Simulation summary

MgMnB4 in Pbam; a learned potential, Reuss's bound at 300 K, on a structure that the potential relaxed and DFT didn't; Reuss-averaged bulk modulus B_R at room temperature (ML potential) 167.7 GPa